Q: What does ωB97M-V//ωB97X-D3(BJ) give for the gas-phase dissociative ionization e⁻ + InMe2(OiPr) → InMe2⁺ + OiPr + 2 e⁻ (remark: not checked against measurements)?
A: The thermochemical threshold energy at 0 K is 9.27 eV.